At the r²SCAN+rVV10//rev-vdW-DF2 level, the reaction of adsorbed H2O with adsorbed Br to give adsorbed HBr and adsorbed OH on Mo(110) pre-covered with 6.2 Br atoms per nm² (cell cross-section 1.12 nm^2) (remark: the same calculation in rev-vdW-DF2 missed its lab check on clean surfaces' barriers; the barrier may be too high, as the path starts above the reactants' lowest state; the saddle is mainly another motion than the bond's breaking) shows an activation barrier from the separately adsorbed reactants of 1.68 eV, a reverse activation barrier from the separately adsorbed products of 0.53 eV and an energy of the transition state less that on the clean surface, both relative to the gas of 0.62 eV.
According to r²SCAN+rVV10//rev-vdW-DF2, the reaction CH3C(CH2)O* + O* → CH2C(CH2)O* + OH* on Ru(10-15) (remark: the same calculation in rev-vdW-DF2 missed its lab check; the barrier may be too low, as DFT didn't follow the whole path) has an activation barrier from the separately adsorbed reactants of 1.42 eV.